ZnInGaO$_4$ [R3m, no. 160], Co-for-Zn substitution ($\mathrm{Co_{Zn}}$), ordered model, charge +1, 4 unpaired electrons, no free-carrier scattering, 1e20 defects/cm³ by HSE06 (partly with r²SCAN force constants) + T-matrix and Boltzmann transport (remark: the same calculation in r2SCAN missed its lab check on dopants that give free carriers; the defect's scattering is probably a little low; leaves out scattering by the defect's spin or reorientation; the change in the bonds probably reaches beyond the atoms calculated; the real, disordered material conducts heat much less well) => lattice thermal conductivity perpendicular to the c axis at 300 K 25.2 W/m-K, κ$_L$ ∥ c at 300 K 16.8 W/m-K
c-In$_2$O$_3$, Be-for-In substitution ($\mathrm{Be_{In}}$), C2-symmetric In site, charge +3, Be relaxed off the site, no free-carrier scattering, 1e20 defects/cm³ by PBEsol (partly with r²SCAN force constants) + T-matrix and Boltzmann transport (remark: the same calculation in r2SCAN missed its lab check on dopants that give free carriers; the defect's scattering is probably a little low) => lattice thermal conductivity κ$_L$ at 300 K for a boundary mean free path of 20 nm 2.94 W/m-K, lattice thermal conductivity κ$_L$ at 300 K for a boundary mean free path of 100 nm 4.56 W/m-K, lattice thermal conductivity κ$_L$ at 300 K for a boundary mean free path of 1000 nm 7.49 W/m-K